Calculated properties

(101)-oriented α-cristobalite SiO₂ with a single-silanol surface concentration of 4.9 × 10¹⁴ cm⁻², Zn atom (in Cl3HfOZn; bonded to O, and to O of the surface) of the adsorbed product of the step Zn-O-H* + HfCl4 → Zn-O-HfCl3* + HCl (earlier: ZnMe2 binds at O-H and loses Me as CH4, then H2O replaces the grafted group's Me with OH, releasing CH4), 0.61 nm⁻² coverage
functional: PBEsol ΔSCF on r2SCAN+rVV10 geometries
remark: its lab check passed, but had no case like this; its calibration, in a metal, may not carry over; the product may have lower forms
EB(Zn 2p3/2) (adsorbate-free surface E_vac = 0, calibrated to one experimental line): 1028.12 eV

H_i near the a-ZrO₂/a-Al₂O₃ interface, z = 1.7 Å into a-Al₂O₃ (z = 0 at interface 1), nearest bonded atoms 1 O at q = +1 and 1 Al at q = -1
functional: HSE06
remark: one site in one model; a metastable level; the H stays a proton, with its electrons on the stack's own atoms; this method missed its lab check; includes rebonding
optical (vertical) transition level ε_opt(-1→0) with respect to the valence band maximum of amorphous ZrO₂: 0.11 eV
E_rel (q: -1 → 0, after the vertical transition): 2.92 eV
mass-weighted displacement ΔQ between charge states 0 and -1: 14.4 amu^½ Å

polar orthorhombic (Pca21) ZrO2 with Si on 6.25% of the cation sites, (111) film at +1% biaxial strain, one quasi-random Zr30Si2O64 cell, single domain, axis 1 the long one and 3 along the polarization as counted from fluorite
functional: LDA
remark: not checked against measurements
effective thin-film piezoelectric coefficient d33,f (substrate-clamped, along the surface normal): 0.34 pm/V

hexagonal BeO in P6₃mc, no. 186, glide on (101̄0) with slip vector 1/3[1̄21̄0], narrowly spaced planes, interplanar spacing 0.78 Å
functional: HSE06 on r2SCAN geometries
remark: not checked against measurements
unstable stacking energy, atoms relaxed only perpendicular to the fault plane: 2913 mJ/m²

F-covered Nb(110) (7.3 F atoms per nm² on the terrace), etch step *NbF3 + *F → NbF4(g) (the Nb is an adatom, and takes F from the terrace), periodic surface cell, 1.23 nm² in area
functional: transition-state theory on RPBE//r2SCAN+rVV10
remark: not checked against measurements; the products lie above the transition state; the saddle may be that of another motion
lg(k/s⁻¹) for passage over the barrier at 25 °C: 8.9
lg(k/s⁻¹) for passage over the barrier at 250 °C: 10.8
lg(k/s⁻¹) for passage over the barrier at 600 °C: 11.8

isolated W atom on suspended defect-free single-layer 2H-MoS₂, strained 2% biaxially in tension
functional: rev-vdW-DF2 on r2SCAN+rVV10 geometries
remark: the same calculation in r2SCAN+rVV10 missed its lab check
saddle-point energy for permeation relative to the free atom: -2.77 eV

diamond (C), Re_{C} defect
functional: r2SCAN with HSE06 band edges
remark: spin-orbit coupling matters here, and is left out; less sure for a partly filled d or f shell; the host's gap may be too narrow
(+/0) charge transition level above the VBM: 1.75 eV
(+/0) charge transition level below the CBM: 3.55 eV

free-standing (110) slab of tetragonal (P42/nmc) Hf₀.₅Zr₀.₅O₂ with 6 cation layers, 1 H₂O adsorbed on each side of the slab per 26 Å² cell, Hf and Zr on alternating planes, indexed to a 3.6 × 3.6 × 5.2 Å bulk cell
functional: r2SCAN+rVV10
remark: not checked against measurements; it may have no barrier to the lower form; only metastable
energy above the monoclinic bulk (space group P21/c), with H₂O referenced to the free molecule at 0 K: 343.9 meV per cation
ΔE above the lowest-energy configuration found for the same film: 130 meV per cation

Rh(acac)(CO)₂/CH₃CH(CH₃)OH thermal ALD process for Rh on Rh(111), doses: 10 Pa for 2 s then 100 Pa for 10 s, with 5 s purges, acac: acetylacetonate
functional: a mean-field microkinetic model on RPBE//rev-vdW-DF2 (worse than guessing on published processes)
remark: this model missed its lab check; the model has no sink for the precursor's carbon, so any that stays limits growth; saturation is unsure, as dense layers rebuild the surface; no growth of Rh, with solid C favoured; that may be false, as this functional puts deposition too far uphill; not yet steady
net Rh loading per cycle at T = 100 °C: 0.00 atoms/nm²

bare AlN(10-10), C atom (in C4H12NSi; bonded to 3 H and Si; one of 2 alike) of reacted SiMe3(NMe2) (split into C4H12NSi (on Al and N) and CH3 (on Al)), coverage 1.08 per nm²
functional: PBEsol ΔSCF on r2SCAN+rVV10 geometries
remark: not checked against measurements; other products may be lower
C 1s binding energy shift vs. C bound to 3 H and Si in gas-phase DMATMS: -0.47 eV

Ga₀.₇₅Sc₀.₂₅N (wurtzite), Y content 4.17% of cation sites, single-domain, fully relaxed Ga₃₄Sc₁₂Y₂N₄₈ supercell, one special quasi-random structure
functional: r2SCAN+rVV10
remark: not checked against measurements
stiffness matrix element C11: 287 GPa
stiffness matrix element C12: 142 GPa
stiffness matrix element C13: 121 GPa
stiffness matrix element C33: 246 GPa
stiffness matrix element C44: 77 GPa

reaction Mo((CH3)3CN)2Cl2* → Mo((CH3)3CN)2Cl* + Cl* on Mo(110)
functional: harmonic transition-state theory on RPBE//rev-vdW-DF2
remark: it probably has a faster way to split; an earlier saddle may be higher
decadic logarithm of the forward rate coefficient in s⁻¹ at 200 °C: 6.4
decadic logarithm of the forward rate coefficient in s⁻¹ at 300 °C: 7.4
decadic logarithm of the forward rate coefficient in s⁻¹ at 400 °C: 8.1
lg(k_rev/s⁻¹) at 300 °C, site-normalised, unit coverages: 6.2
log₁₀ of the surface reaction probability per collision from the gas phase at 300 °C: 0.0